Computed values

SrMgZn2F8 (Cmmm), +2.4% biaxial strain in the (001) plane, other dimensions held; r2SCAN meta-GGA; average nearest-neighbor distance ⟨d_NN⟩ 2.077 Å; shortest bond length from Zn to its first coordination sphere 2.014 Å; maximum distance from Zn to its first-shell neighbors 2.148 Å
Al₄NP₃ (Amm2), +1.5% biaxial strain in the (001) plane, other dimensions held; DFT (PBEsol); average nearest-neighbor distance ⟨d_NN⟩ 2.162 Å; shortest bond length from N to its first coordination sphere 1.985 Å; maximum distance from N to its first-shell neighbors 2.144 Å
VNb₂Mn₃ (P4/mmm), on the lattice of TaNb2Mn3; r2SCAN meta-GGA; average nearest-neighbor distance ⟨d_NN⟩ 2.627 Å; avg. NN distance at the V site (8 neighbors) 2.587 Å
Rb2NbF4 (I4/mmm), on the lattice of Cs2NbF4; DFT (PBEsol); average nearest-neighbor distance ⟨d_NN⟩ 2.404 Å; avg. NN distance at the Rb site (9 neighbors) 3.033 Å
Nb₂Ta₄Mo₃ (P3̄m1), on the lattice of Nb2W4Mo3; r2SCAN meta-GGA; average nearest-neighbor distance ⟨d_NN⟩ 2.723 Å; avg. NN distance at the Ta site (8 neighbors) 2.770 Å
strontium nitride hydride (P3̄m1), on the lattice of Ba2NH; r2SCAN meta-GGA; average nearest-neighbor distance ⟨d_NN⟩ 2.757 Å; avg. NN distance at the Sr site (6 neighbors) 2.860 Å
Al5C3N (P63mc), +3% biaxial strain in the (10-10) plane, other dimensions held; r2SCAN meta-GGA; average nearest-neighbor distance ⟨d_NN⟩ 1.955 Å; shortest bond length from Al to its first coordination sphere 1.877 Å; maximum distance from Al to its first-shell neighbors 2.215 Å
Hf2ScN (P63/mmc), on the lattice of Hf2InN; r2SCAN meta-GGA; average nearest-neighbor distance ⟨d_NN⟩ 2.451 Å; avg. NN distance at the Sc site (12 neighbors) 3.161 Å
Ga₇P₅As₂ (R3m), on the lattice of In7P5As2; r2SCAN meta-GGA; average nearest-neighbor distance ⟨d_NN⟩ 2.559 Å; avg. NN distance at the Ga site (4 neighbors) 2.583 Å
LaPdPb₂Si (I4mm), on the lattice of LaPdGe2Si; r2SCAN meta-GGA; average nearest-neighbor distance ⟨d_NN⟩ 2.552 Å; avg. NN distance at the Pb site (4 neighbors) 2.621 Å
α-arsenic tritelluride (C2/m), -4.5% uniaxial strain along [001], other dimensions held; r²SCAN+D3(BJ); average nearest-neighbor distance ⟨d_NN⟩ 2.712 Å; shortest bond length from Te to its first coordination sphere 2.641 Å; maximum distance from Te to its first-shell neighbors 3.175 Å
CdHg₃STe₃ (Amm2), +1.6% biaxial strain in the (001) plane, other dimensions held; r2SCAN meta-GGA; average nearest-neighbor distance ⟨d_NN⟩ 2.737 Å; shortest bond length from S to its first coordination sphere 2.651 Å; maximum distance from S to its first-shell neighbors 2.673 Å
L12 CrPt₃, +2.25% biaxial strain in the (110) plane, other dimensions held; r2SCAN meta-GGA; average nearest-neighbor distance ⟨d_NN⟩ 2.755 Å; shortest bond length from Pt to its first coordination sphere 2.755 Å; maximum distance from Pt to its first-shell neighbors 2.817 Å
KInSe2 (I-4m2), on the lattice of KInS2; r2SCAN meta-GGA; average nearest-neighbor distance ⟨d_NN⟩ 2.738 Å; avg. NN distance at the Se site (2 neighbors) 2.555 Å
AlHf₂Ti (P4/mmm), on the lattice of HgHf2Ti; r2SCAN meta-GGA; average nearest-neighbor distance ⟨d_NN⟩ 3.042 Å; avg. NN distance at the Al site (12 neighbors) 3.047 Å
Fe2Si (P-3m1), +2.25% shear strain between [0001] and [11-20]; DFT (PBEsol); average nearest-neighbor distance ⟨d_NN⟩ 2.349 Å; shortest bond length from Si to its first coordination sphere 2.332 Å; maximum distance from Si to its first-shell neighbors 2.419 Å
RuPt₃ (Pmmm), on the lattice of RuIr3; r2SCAN meta-GGA; average nearest-neighbor distance ⟨d_NN⟩ 2.667 Å; avg. NN distance at the Pt site (12 neighbors) 2.717 Å
SrInS₂Cl (C2/m), on the lattice of SrBiS2Cl; r2SCAN meta-GGA; average nearest-neighbor distance ⟨d_NN⟩ 2.678 Å; avg. NN distance at the In site (5 neighbors) 2.685 Å
zinc silicon nitride (R3m), on the lattice of ZnGeN2; r2SCAN meta-GGA; average nearest-neighbor distance ⟨d_NN⟩ 1.815 Å; avg. NN distance at the Si site (4 neighbors) 1.873 Å
Al₇P₂As₃Sb₂ (R3m), +3% biaxial strain in the (10-10) plane, other dimensions held; r2SCAN meta-GGA; average nearest-neighbor distance ⟨d_NN⟩ 2.503 Å; shortest bond length from P to its first coordination sphere 2.427 Å; maximum distance from P to its first-shell neighbors 2.514 Å
Au2TiF6 (P-31m), on the lattice of Ag2TiF6; r2SCAN meta-GGA; average nearest-neighbor distance ⟨d_NN⟩ 1.996 Å; avg. NN distance at the Au site (6 neighbors) 2.450 Å
TiHg (Pmma), on the lattice of TiAu; r2SCAN meta-GGA; average nearest-neighbor distance ⟨d_NN⟩ 2.833 Å; avg. NN distance at the Hg site (12 neighbors) 2.883 Å
Mg₂Hg₂ZnS₅ (R3m), on the lattice of Cd2Hg2ZnS5; r2SCAN meta-GGA; average nearest-neighbor distance ⟨d_NN⟩ 2.487 Å; avg. NN distance at the Mg site (4 neighbors) 2.492 Å
α-hafnium, +1% biaxial strain in the (10-10) plane, other dimensions held; r2SCAN meta-GGA; average nearest-neighbor distance ⟨d_NN⟩ 3.149 Å; shortest bond length from Hf to its first coordination sphere 3.149 Å; maximum distance from Hf to its first-shell neighbors 3.231 Å